Calculated properties

With PBEsol, we obtain for a (100)-oriented surface of SrAuBi2 [P4/nmm] (4.7-Å-thick slab) a density of electronic states g(E) within roughly 0.2 eV on either side of the Fermi level of 0.470 states/eV per atom.
With HSE06, we obtain for a neutral oxygen vacancy (V_O) (site 1 of 3) in WTi3O8 [Immm] (supercell size: 36 atoms) a density of electronic states g(E) within roughly 0.4 eV on either side of the Fermi level of 0.158 states/eV per atom, a spin polarization P close to the Fermi level of 76.85 %, a net μ_spin per cell of 6 Bohr magnetons and a largest atomic spin magnetic moment of 0.824 Bohr magnetons.
With PET-OMat-S (machine-learned potential), we obtain for a neutral V vacancy (next to 3 S and 3 Se) in WVS3Se [P3m1] (36-atom cell, from the pure elements) (remark: doubtful: it includes the strain energy of another functional's geometry) an E_form of 3.83 eV.
With PBEsol+DMFT, we obtain for a bismuth atom occupying an iridium lattice site in L12 NbIr$_3$ (sublattice concentration 1/24) a largest paramagnetic-state d-shell local moment at long times of 0.038 Bohr magnetons and a max. instantaneous d moment of 1.695 Bohr magnetons.
With PBEsol, we obtain for La4YCu5 [P4/mmm] a density of electronic states g(E) within roughly 0.4 eV on either side of the Fermi level of 0.994 states/eV per atom.
With r2SCAN, we obtain for the (10-10) surface of GdPdAl [P-62m] (6.2 Å film) a net magnetization of 2.46 Bohr magnetons per atom.
Calculations on a (110)-oriented surface of Y3ScIn4 [P4/mmm] (10.3-Å-thick slab) with r2SCAN yield a mean nearest-neighbor separation of 3.176 angstrom, a slab thickness between the outermost nuclei of 8.024 angstrom and a shortest interatomic distance of 3.040 angstrom.
With r²SCAN+D3(BJ), we obtain for TaW3S7Te [P1] (remark: doubtful) a density of electronic states g(E) within roughly 0.4 eV on either side of the Fermi level of 0.254 states/eV per atom.
With PBEsol, we obtain for La3Au4Sn2 [C2/m] a Debye characteristic temperature from elastic data of 208.0 K.
Calculations on a (0001)-oriented surface of beryllium monoxide [P6_3/m] (4.1-Å-thick slab) with TASK (remark: doubtful: the result may have an error that comes from the set-up or the analysis) yield a theoretical minimum direct band gap of 7.403 eV. Measurements on bulk BeO (P63mc) find a band gap of 10.59 eV (ground-state structure, not zinc-blende; at Γ).
With r2SCAN, we obtain for magnesium incorporated on the sodium sublattice (Mg_Na) in NaLi2CrO4 [I-42m] (substituted fraction x = 1/4) a net μ_spin per cell of 5 Bohr magnetons and a largest atomic spin magnetic moment of 1.239 Bohr magnetons.
With vdW-DF3-opt1, we obtain for a (101)-oriented film of Sr2Sb2Te (thickness: approx. 12 Å, indexing: ordered cell) a density of electronic states g(E) within roughly 0.2 eV on either side of the Fermi level of 0.109 states/eV per atom.